Simulation summary

Compound	Symmetry	System	Functional	Effective mass of electrons [m_e]
BiSbTe3	P2/m, monoclinic	sheet, 1 layer	PBE+D3	0.10
GaVC2	P63mc, hexagonal	-	PBEsol	0.82
Hf2SnSiO8	Pmm2, orthorhombic	-	RPBE	0.94
BaSrZrTiO6	Pmmm, orthorhombic	-	mBJ	0.82
Cd3ZnTe2S2	Cmm2	-	PBEsol	0.07
Al2SbP	P-4m2	-	PBE+D3(BJ)	0.23
W2Mo2SeSTe6	Cm, monoclinic	-	rev-vdW-DF2	0.63
MgZnCd4O6	Cm	-	r2SCAN	0.14